First-principles data

Within DFT-r2SCAN, tetragonal Hf4TaN5 (space group #87) is found to have a net magnetic moment μ of 0.00 μB per atom. Within DFT-r2SCAN, monoclinic Cs2SrGeO4 (space group #14) is found to have a net magnetic moment μ of 0.00 μB per atom. Within DFT-r2SCAN, L12 MnNi3 (space group Pm-3m) is found to have a net magnetic moment μ of 1.39 μB per atom. When it is measured, the saturation moment per atom is 1.1 μB (Cu3Au type, 0 K, ordered state). Be3Al2Th3O12 (space group Ia-3d) was studied in DFT-r2SCAN, where its net magnetic moment μ equals 0.00 μB per atom. Within DFT-r2SCAN, tetragonal HfZn2In (space group #123) is found to have a net magnetic moment μ of 0.00 μB per atom. Within r2SCAN+rVV10, ZnIn2Ga2As4Te (space group Cm) is found to have a net magnetic moment μ of 0.00 μB per atom. hexagonal NaCr3Te3 (space group #176) was studied in DFT-r2SCAN, where its net magnetic moment μ equals 0.00 μB per atom. tetragonal Rb4O (space group #139) was studied in r2SCAN+rVV10, where its net magnetic moment μ equals 0.00 μB per atom. hexagonal YTi3B8 (space group #191) was studied in DFT-r2SCAN, where its net magnetic moment μ equals 0.00 μB per atom. H3PO2 (space group C2) was studied in r2SCAN+rVV10, where its net magnetic moment μ equals 0.00 μB per atom. CsCl-type HfCo was studied in DFT-PBEsol (remark: the magnetic order is undecided), where its net magnetic moment μ equals 0.27 μB per atom. PtGeS (space group Pca21) was studied in r2SCAN+D4, where its net magnetic moment μ equals 0.00 μB per atom.